r2SCAN meta-GGA run on Sn substituting for Al at the Σ3 (112)[1-10] symmetric tilt grain boundary in CsCl-type NiAl, 1.24 solute atoms per nm² (remark: not checked against measurements) finished: minimum E_seg with respect to an equivalent bulk NiAl site (negative if bound) = -0.32 eV